Simulation summary

Task: estimate the PBE result for a Mg dopant on a Na site (11-fold site) in hexagonal Na3Sb (substituted fraction x = 1/18) (remark: doubtful: the moment doesn't fit the electron count, so bands are partly filled on this k-mesh).
Answer: net spin moment of the cell 0.888 μB and largest spin moment on one atom 0.026 μB

Q: What does r2SCAN give for a C dopant on a N site (next to 4 Ge) in Ge5 N8 Sn1 in R-3m (substituted fraction x = 1/16)?
A: The net spin moment of the cell is 1 μB and the largest spin moment on one atom is 0.330 μB.

Q: What does PBE give for neutral interstitial F in wurtzite MgO (supercell of 36 atoms)?
A: The net spin moment of the cell is 0.927 μB and the largest spin moment on one atom is 0.096 μB.

Q: What does WC give for a N dopant on an O site (site 3 of 6) in Al3 Ga1 O6 in Cm (substituted fraction x = 1/24)?
A: The net spin moment of the cell is 1 μB and the largest spin moment on one atom is 0.567 μB.

Q: What does PBE give for an In dopant on a Sn site in Ba2 O6 Sn1 Zr1 in P4/mmm (substituted fraction x = 1/4) (remark: doubtful)?
A: The net spin moment of the cell is 0.433 μB and the largest spin moment on one atom is 0.016 μB.

Task: estimate the PBE result for a neutral Ta vacancy (site 1 of 3) in Nb1 O10 Ta3 in Amm2 (supercell of 28 atoms) (remark: doubtful: the cell isn't fully relaxed).
Answer: net spin moment of the cell 5 μB and largest spin moment on one atom 1.145 μB

Task: estimate the HSE06 result for P substituting for O (next to 1 W) in MoWO6 in P4mm (under +1.5% of biaxial strain in the (001) plane, 8.33% P) (remark: doubtful: the moment doesn't fit the electron count, so bands are partly filled on this k-mesh).
Answer: net spin moment of the cell 1.223 μB and largest spin moment on one atom 0.740 μB

Q: What does revPBE give for an Y dopant on a Hf site (site 2 of 2) in Hf3 O8 Zr1 in Pmm2 (substituted fraction x = 1/6) (remark: doubtful)?
A: The net spin moment of the cell is 0.313 μB and the largest spin moment on one atom is 0.032 μB.

Task: estimate the r2SCAN result for neutral antisite Co on the Mg sublattice in Co1 Mg1 O2 in Pmn2_1 (supercell of 32 atoms) (remark: not the ground state).
Answer: net spin moment of the cell 27 μB and largest spin moment on one atom 2.455 μB

Q: What does PBEsol give for a Pb dopant on a Bi site in rhombohedral BiFeO3 (substituted fraction x = 1/6)?
A: The net spin moment of the cell is 1.004 μB and the largest spin moment on one atom is 3.596 μB.

Task: estimate the PBEsol result for a Ti dopant on a Lu site (site 1 of 2) in Ga1 Lu1 O3 in P6_3cm (substituted fraction x = 1/6) (remark: doubtful: the moment doesn't fit the electron count, so bands are partly filled on this k-mesh).
Answer: net spin moment of the cell 0.813 μB and largest spin moment on one atom 0.532 μB

Q: What does RPBE+D3 give for a S dopant on an I site in Cl2 I1 Na3 in P-3m1 (substituted fraction x = 1/4) (remark: doubtful)?
A: The net spin moment of the cell is 1 μB.

Task: estimate the PBE+D4 result for a neutral Al vacancy (site 4 of 4) in Al4 As5 Ga2 P1 in Cm (supercell of 36 atoms) (remark: doubtful).
Answer: net spin moment of the cell 0.250 μB and largest spin moment on one atom 0.096 μB

Q: What does PBE0 give for a Ti dopant on a Sb site in tetradymite-type Sb2SeTe2 (7.14% Ti-doped)?
A: The net spin moment of the cell is 1 μB and the largest spin moment on one atom is 0.038 μB.

Task: estimate the PBE result for a neutral N vacancy (site 2 of 4) in Ge1 N4 Si2 in P2_1/m (supercell of 28 atoms) (remark: doubtful).
Answer: net spin moment of the cell 0.498 μB and largest spin moment on one atom 0.072 μB

Task: estimate the r2SCAN result for a Sb dopant on a Zn site in wurtzite ZnSe in P6_3mc (substituted fraction x = 1/18).
Answer: net spin moment of the cell 0.926 μB and largest spin moment on one atom 0.229 μB

Q: What does PBEsol give for a neutral O vacancy (next to 2 Ta) in Ba3 Ni1 O9 Ta2 in P-3m1 (supercell of 30 atoms) (remark: doubtful: the moment doesn't fit the electron count, so bands are partly filled on this k-mesh)?
A: The net spin moment of the cell is 3.444 μB and the largest spin moment on one atom is 1.422 μB.

Task: estimate the AM05 result for a neutral As vacancy (next to 4 Al) in GaAl2PAs2 in P3m1 (24-atom cell) (remark: doubtful: the moment doesn't fit the electron count, so bands are partly filled on this k-mesh).
Answer: net spin moment of the cell 0.704 μB and largest spin moment on one atom 0.036 μB

Task: estimate the HSE06 result for a Zn dopant on a Bi site in a sheet of Bi1 Sb1 Se1 Te2 (substituted fraction x = 1/4) (remark: doubtful).
Answer: net spin moment of the cell 0.500 μB and largest spin moment on one atom 0.059 μB

Task: estimate the LDA result for a Ge dopant on an As site (site 2 of 5) in As5 In7 P2 in R3m (20% Ge-doped) (remark: doubtful).
Answer: net spin moment of the cell 0.106 μB and largest spin moment on one atom 0.031 μB

Q: What does r2SCAN give for a neutral Hf vacancy in Ge1 Hf1 O4 in Cmmm (supercell of 24 atoms)?
A: The net spin moment of the cell is 4 μB and the largest spin moment on one atom is 0.692 μB.

Task: estimate the PBE result for a Hg dopant on an Al site in Al1 In2 N3 in P3m1 (substituted fraction x = 1/4) (remark: doubtful).
Answer: net spin moment of the cell 0.921 μB

Q: What does LDA give for a neutral B vacancy in B1 P1 in P6_3/mmc (supercell of 48 atoms) (remark: doubtful: the moment doesn't fit the electron count, so bands are partly filled on this k-mesh)?
A: The net spin moment of the cell is 2.243 μB and the largest spin moment on one atom is 0.233 μB.

Task: estimate the PBEsol result for a Br dopant on a S site (next to 3 Mo) in Mo1 S2 Se2 W1 in P3m1 (substituted fraction x = 1/8) (remark: doubtful).
Answer: net spin moment of the cell 0.048 μB and largest spin moment on one atom 0.015 μB

Q: What does PBEsol give for a neutral Ag vacancy in Ag2 Cl6 Re1 in R-3 (supercell of 36 atoms) (remark: not the ground state)?
A: The net spin moment of the cell is 11 μB and the largest spin moment on one atom is 2.305 μB.

Q: What does LDA give for Zn substituting for P in a sheet of P (1 in 32)?
A: The net spin moment of the cell is 1 μB and the largest spin moment on one atom is 0.177 μB.

Q: What does PBE+D3(BJ) give for a Sb dopant on a S site (site 5 of 5) in Hf3 S5 Se1 in P3m1 (substituted fraction x = 1/20) (remark: doubtful: the moment doesn't fit the electron count, so bands are partly filled on this k-mesh)?
A: The net spin moment of the cell is 0.556 μB and the largest spin moment on one atom is 0.129 μB.

Task: estimate the PBE result for a S dopant on a Cl site in Cl2 Mg1 in P4_2/mnm (-1% biaxial strain in the (001) plane, 1/16 doping).
Answer: net spin moment of the cell 1 μB and largest spin moment on one atom 0.517 μB

Task: estimate the r2SCAN result for Pb substituting for Ga (site 1 of 2) in In2GaP3 in P3m1 (1 in 6) (remark: doubtful).
Answer: net spin moment of the cell 0.307 μB and largest spin moment on one atom 0.029 μB

Q: What does r²SCAN+D4 give for Sr substituting for Na in monoclinic NaOH in P21/m (1 in 16) (remark: doubtful)?
A: The net spin moment of the cell is 0.034 μB and the largest spin moment on one atom is 0.001 μB.

Q: What does PBE give for a P dopant on an O site (site 1 of 2) in O4 Si1 Sn1 in C222_1 (6.25% P-doped)?
A: The net spin moment of the cell is 1 μB and the largest spin moment on one atom is 0.929 μB.

Task: estimate the LAK result for a neutral Ga vacancy in cubic GaP (supercell of 32 atoms) (remark: doubtful: the moment doesn't fit the electron count, so bands are partly filled on this k-mesh).
Answer: net spin moment of the cell 1.913 μB and largest spin moment on one atom 0.198 μB